With rSCAN, we obtain for Nb6AlSb (Pm-3) a formation energy of -0.27 eV/atom.